Simulation summary

When La2IrSi3 (space group P6/mmm) is calculated with r2SCAN meta-GGA, the real relative permittivity (n² − k²) at 633 nm is 5.5 and the imaginary dielectric function ε2(633 nm) is 22.
We ran r2SCAN meta-GGA on Ce2HS2F (space group P-6m2) and found that its dNN(Ce–F) is 2.35 Å, its dNN(Ce–H) is 2.35 Å and its dNN(Ce–S) is 3.00 Å.
When Ca2Mg3Pt2In (space group Cm) is calculated with r2SCAN meta-GGA, the avg. Bader vol. (Ca) is 15.2 Å^3, the avg. Bader vol. (Mg) is 11.1 Å^3, the avg. Bader vol. (Pt) is 42.8 Å^3 and the avg. Bader vol. (In) is 31.3 Å^3.
When Hf3AlC2 MAX phase (space group P6_3/mmc) is calculated with r2SCAN meta-GGA, the single-crystal elastic constant C11 is 364 GPa, the single-crystal elastic constant C12 is 77.2 GPa, the single-crystal elastic constant C13 is 75.7 GPa, the single-crystal elastic constant C33 is 302 GPa and the single-crystal elastic constant C44 is 124 GPa.
We ran r2SCAN meta-GGA on Hf3RuGa3 (space group Cmcm) and found that its interband ε2 at 0.5 eV is 72, its interband ε2 at 0.75 eV is 45, its interband ε2 at 1 eV is 31, its interband ε2 at 1.25 eV is 25, its interband ε2 at 1.5 eV is 22 and its interband ε2 at 2 eV is 17.
When K4CdAsP (space group R3m) is calculated with HSE06 hybrid DFT, the calculated smallest direct band-gap energy Eg,dir is 1.48 eV and the bandgap calculated with spin–orbit coupling (SOC) is 1.39 eV.
We ran r2SCAN meta-GGA on Ba2RhPd3Sn4 (space group P-4m2) and found that its Drude plasma energy ħΩ_p is 4.22 eV, its √⟨v_F²⟩ is 5.35 ×10⁵ m/s, its interconnect figure of merit ρλ is 15.6 ×10⁻¹⁶ Ω m², its smallest principal plasma frequency is 2.70 eV, its ωp,max is 4.80 eV and its ρλ along the most favorable axis is 12.0 ×10⁻¹⁶ Ω m².
When Sc5SiSe5 (space group C2/m) is calculated with r2SCAN meta-GGA, the density of states at the Fermi energy is 0.23 per eV per atom.
We ran r2SCAN+rVV10 on Cs8Au4HCl3 (space group R-3m) and found that its n(Cs 5p) per atom summed over filled states is 6.0, its cesium 5p band centre (filled states only, valence band top at zero) is -8.22 eV, its n(Au 5d) per atom summed over filled states is 10, its gold 5d band centre (filled states only, valence band top at zero) is -1.97 eV, its n(H 1s) per atom summed over filled states is 1.6 and its hydrogen 1s band centre (filled states only, valence band top at zero) is -0.24 eV.
When Cu3Mn4O12 (space group Im-3) is calculated with r2SCAN+U, the mean atomic volume is 9 Å^3/atom.
When C15H14N2O2S (space group P-1) is calculated with r2SCAN + spin-orbit coupling, the bandgap (r2SCAN, SOC included) is 2.38 eV.
We ran r2SCAN+rVV10 shifted to the HSE06 gap on C7H5Br2O2Re (space group P2_1/m) and found that its direct absorption onset at α = 1 μm⁻¹ is 2.93 eV, its calculated E_onset − Eg is 0.34 eV, its direct absorption onset at α = 10 μm⁻¹ is 3.49 eV, its 589 nm absorption coefficient due to k-conserving transitions is 0.00 per μm and its ideal solar conversion efficiency of a 0.5 micron thick PV cell without phonon-assisted absorption is 4.6 %.
When Ac2GeCl2 (space group P-3m1) is calculated with r2SCAN + spin-orbit coupling, the bandgap (r2SCAN, SOC included) is 0.82 eV.
We ran r2SCAN meta-GGA on Li4FePo3O12 (space group P2) and found that its ΔE_hull is 122 meV atom⁻¹, its cohesive energy (E_coh) is 3.87 eV/atom and its density ρ is 6.32 g/cc.
We ran r2SCAN+rVV10 on K3Re2OBr10 (space group I422) and found that its n-type DOS effective mass is 8.1 m_e, its effective density of states in the conduction band at 300 K is 5.8e+20 per cm³, its ΔE to next CB (same spin) is 0.30 eV, its effective mass of holes is 16 m_e, its hole density-of-states effective mass is 7.8 m_e and its NV (300 K) is 5.4e+20 per cm³.
We ran r2SCAN+rVV10 on C16H18ClNO2S (space group P-1) and found that its E(VB) − E(VB−1) is 0.22 eV.
We ran r2SCAN meta-GGA on ScCoIrSi2 (space group I-4m2) and found that its dNN(Co–Si) is 2.31 Å, its dNN(Ir–Si) is 2.31 Å and its dNN(Sc–Si) is 2.98 Å.
We ran r2SCAN+rVV10 on Ag3InHfTe4 (space group P-43m) and found that its calculated Eg is 1.7 eV.
When SrAgO2 (space group C2/m) is calculated with r2SCAN meta-GGA, the dNN(Ag–O) is 2.05 Å and the dNN(Sr–O) is 2.50 Å.
When Ni(SeO3)2 (space group P2_1/c) is calculated with r2SCAN+U, the ΔE_hull is 117 meV atom⁻¹ and the density ρ is 4.43 g/cc.
We ran r2SCAN+rVV10 on C16H10ClCuN5O (space group P-1) and found that its hole effective mass along the b axis is 20 m_e.
When Na2LiNi3O6 (space group P-1) is calculated with r2SCAN+U shifted to the HSE06 gap, the refractive index n (λ → ∞) is 2.27, the high-frequency dielectric constant is 5.17, the n at 589 nm is 2.49, the birefringence Δn at long wavelengths is 0.525, the birefringence (λ = 589 nm) is 0.601 and the direct absorption onset at α = 1 μm⁻¹ is 2.41 eV.
When Rb3Pr3ZrS8 (space group R-3m) is calculated with r2SCAN+rVV10, the E(VB) − E(VB−1) is 0.00 eV.
We ran r2SCAN meta-GGA on ErZn2 (space group Imma) and found that its intensity reflection coefficient at 450 nm is 43 %, its intensity reflection coefficient at 550 nm is 55 %, its intensity reflection coefficient at 633 nm is 58 % and its intensity reflection coefficient at 650 nm is 61 %.